LAK run on Cl_i defect in an MIM stack, Ru(0001)/a-HfO2/Ru(0001), N = 10.5×10¹³ cm⁻², 1.8 Å from the electrode's outermost plane at interface 1 (remark: one site in one model; only its sign was checked against measurements) finished: shift of the electron barrier (positive if the effective work function rises) = 0.04 eV
PBEsol run on F_i defect in an MIM stack, Ru(0001)/a-Al2O3/Ru(0001), electrode side of interface 2, 3.5 Å from the interface, 10.5×10¹³ /cm² (remark: one site in one model; only its sign was checked against measurements) finished: shift of the electron barrier (positive if the effective work function rises) = -0.06 eV
r2SCAN run on Y in place of Hf in a stack of (010) monoclinic HfO2 between (110) Mo electrodes, 2.6 Å from the outermost atomic plane of the electrode at interface 1, coordinated by 1 Mo and 5 O, 9.4×10¹³ cm⁻² (remark: one site in one model; only its sign was checked against measurements) finished: shift of the electron barrier (positive if the effective work function rises) = 0.09 eV